DFT results

Calculations on ScZrGa4 (F-43m) with DFT-PBEsol yield a bulk elastic modulus of 109 GPa.
Calculations on ordered AlSI0.5Br0.5 (Cm, no. 8) with r2SCAN+D3(BJ) yield a mean atomic volume of 28.4 Å³ per atom.
With hybrid DFT (HSE06), we obtain for ordered GaTe0.5Se0.5 (R-3m, no. 166) a ΔEf of -0.29 eV/atom.
With MACE-MPA-0 (machine-learned potential), we obtain for IrAlS (Pmn21) a mean atomic volume of 16.5 Å³ per atom.
With DFT (LDA), we obtain for NaGeP (R3m) a mean atomic volume of 20.9 Å³ per atom.
Calculations on K2RbBiF6 (R3, no. 146) (+3% biaxial strain in the (11-20) plane) with DFT (LDA) yield a mean atomic volume of 19.8 Å³ per atom.
With DFT (LDA), we obtain for WAg5 (R32, no. 155) an electronic density of states near the Fermi level (within about 0.2 eV) of 0.962 states/eV per atom.
With r2SCAN+D3(BJ), we obtain for ScAs3Se6 (R3m) a mean atomic volume of 23.1 Å³ per atom.
With PET-MAD-S 1.6 (machine-learned potential), we obtain for CdHg3Zn2S6 (P3m1) a ΔEf of -0.56 eV/atom.
Calculations on Mg2C3 (C2/m, no. 12) with hybrid DFT (HSE06) yield a calculated band gap of 2.35 eV.
Experimentally, SnTe (rock salt) has a band gap of 0.18 eV (300 K, direct). Calculations on SnTe (Pnma) with DFT (LDA) yield a calculated band gap of 0.15 eV.
Calculations on BaRh2GeAs (I4mm, no. 107) (+3% biaxial strain in the (001) plane) with hybrid DFT (HSE06) (remark: without LO-TO splitting) yield a highest Γ-point phonon frequency of 243 1/cm.
With DFT (r2SCAN), we obtain for ordered Cd0.2Zn0.8S0.8Te0.2 (R3m, no. 160) (on the lattice of MgZn4S4Te) a lowest q = 0 optical phonon frequency ν_opt (minus sign if imaginary) of 32.97 1/cm.
With DFT-PBEsol, we obtain for Ru2Co2Ni (P2/m, no. 10) (-1% biaxial strain in the (001) plane) a total magnetic moment per atom of 0.72 μB/atom.
With r2SCAN+D4, we obtain for NaLiSrSiO4 (I-4, no. 82) (-1% biaxial strain in the (001) plane) a strain energy of 1.192 meV atom⁻¹ and a mean in-plane stress (negative in compression) of -1.617 GPa.
Calculations on NaScTe2 (P-3m1) with DFT (LDA) yield an electron effective mass m* of 0.66 mₑ.
Calculations on Sc2S3 (R-3c, no. 167) (+0.8% biaxial strain in the (11-20) plane) with MACE-MPA-0 (machine-learned potential) yield a strain energy of 1.040 meV atom⁻¹ and a mean in-plane stress (negative in compression) of 0.971 GPa.
Calculations on Sr3AsBr3 (Pm-3m, no. 221) with DFT-PBEsol (remark: without LO-TO splitting) yield a highest Γ-point phonon frequency of 151 1/cm.
Calculations on ZrSc7Bi4 (I-42m, no. 121) with PET-OMat-S (machine-learned potential) yield a ΔEf of -0.51 eV/atom.
Calculations on Al2NP (Pmc21, no. 26) (-4.5% uniaxial strain along [010], other dimensions held) with DFT (r2SCAN) yield a mean nearest-neighbor separation of 1.998 Å, a min. N–1NN distance of 1.887 Å and a longest N bond length in the first coordination shell of 1.948 Å.
Calculations on NbRuMo (P3m1, no. 156) with DFT-PBEsol yield an elastic modulus C13 of 158.6 GPa, an elastic modulus C33 of 433.9 GPa, an elastic modulus C44 of 95.22 GPa, a direction-averaged Drude plasma frequency of 6.633 eV, a bare in-plane plasma frequency ωp,ab of 6.386 eV and a c-axis Drude plasma frequency of 7.101 eV.
With mBEEF, we obtain for K2CaSnO4 (P2/m, no. 10) a ΔEf of -2.15 eV/atom.
With r2SCAN+D3(BJ), we obtain for HgSbP (Cm, no. 8) an a-axis lattice constant of 6.397 Å, a b lattice parameter of 3.693 Å, a c lattice constant of 7.457 Å, a density of 6.950 g/cc, a mean nearest-neighbor separation of 2.842 Å and an angle β between the conventional lattice vectors a and c of 106.6 degrees.
With BEEF-vdW, we obtain for Hf2GeN4 (I-42d) (-2.4% uniaxial strain along [001]) a mean atomic volume of 12.8 Å³ per atom.